Te2Se [P63mc]
functional: r2SCAN with independent particles and G0W0's gap
maximum theoretical power conversion efficiency (PCE) of a solar absorber layer 100 nm thick: 20.1 %